Computed values

* O-covered Mo(110) (0.50 ML, threefold sites, 2×1), surface Mo atom (bonded to O and 10 Mo, and to Cl of the adsorbate; 1.0 Å below the adsorbate-free surface's top heavy atom; one of 2 alike) beside intact adsorbed HfCp2Cl2, coverage 0.89 per nm²: r2SCAN on r2SCAN+rVV10 geometries initial-state Bader charge of Mo (no core hole) 0.41 e, net Bader charge of the core-ionized molybdenum atom, core-hole charge included -0.02 e
* bare β-Ga2O3(010), Mo atom (in ClMoO2; bonded to 2 O and Cl, and to 2 O of the surface) of reacted MoO2Cl2 (split into ClMoO2 (on Ga and O) and Cl (on Ga)), coverage 0.73 per nm²: r2SCAN on r2SCAN+rVV10 geometries (remark: the surface is metastable, as it has a lower form; other products may be lower) initial-state Bader charge of Mo (no core hole) 2.66 e
* additional molybdenum atom in the amorphous As₂Se₃ matrix, charge +3, mean over cells' lowest sites: r²SCAN (remark: a learned potential made the glass; the guest binds to a flaw of the glass in some cells) atoms-in-molecules (AIM) charge on Mo 1.18 e, M_tot 1 Bohr magnetons
* RuSi (Pm-3m), Mo migration by the vacancy mechanism, on Si's site, paired with a vacancy of Si: r²SCAN net Bader charge of the Mo atom in the transition state 0.08 e, transition-state molybdenum magnetic moment 0.04 Bohr magnetons, relaxation volume at the saddle point 8.3 Å3, minimum Mo-Si distance at the transition state 2.27 Å, minimum Mo-Ru distance at the transition state 2.44 Å